TiIr2Ge (space group Fm-3m) by vdW-DF2 (remark: without LO-TO splitting) -> ω_max(Γ) 165 cm-1
triclinic AgAuGa₂Te₈ (space group P1̄) by PET-MAD-S 1.6 (machine-learned potential) (remark: without LO-TO splitting) -> ω_max(Γ) 166 cm-1
tetragonal SrNbAsO₂ (space group P4/mmm) by MACE-MPA-0 (machine-learned potential) (remark: without LO-TO splitting) -> ω_max(Γ) 313 cm-1
tetragonal MgY₂GaO (space group P4/mmm) by GGA-PBEsol (remark: without LO-TO splitting) -> ω_max(Γ) 397 cm-1
trigonal Co₆Pd₂SiGe₃ (space group P3m1) by PET-OMat-S (machine-learned potential) (remark: without LO-TO splitting) -> ω_max(Γ) 358 cm-1
trigonal SnGe₈Si₃ (space group P3m1) by PET-MAD-S 1.6 (machine-learned potential) (remark: without LO-TO splitting) -> ω_max(Γ) 392 cm-1
trigonal Gd₂Pd₆In (space group P3̄m1) by SevenNet-0 (machine-learned potential) (remark: without LO-TO splitting) -> ω_max(Γ) 204 cm-1
rhombohedral Ag₆SeO₆ (space group R3̄) by SevenNet-0 (machine-learned potential) (remark: doubtful: it relaxed to a cell whose proportions differ from the given one's by over 8%; without LO-TO splitting) -> ω_max(Γ) 522 cm-1